Computed values

| Crystal | Symmetry | Case | Functional | Remark | Result |
|---|---|---|---|---|---|
| L12 TiPt3 | Pm-3m | Lu substituting for Ti, 1 in 8 | WC | doubtful | density of states within about 0.4 eV of the Fermi level 0.542 states/eV per atom |
| Ti₅Te₄ | No. 87 | substitutional Mn on the Ti site (MnTi) (12-fold site), doped with 10% manganese | PBEsol+SOC | - | density of states within about 0.4 eV of the Fermi level 0.811 states/eV per atom; largest spin moment on one atom 2.547 μB; largest orbital moment on one atom, in size 0.020 μB |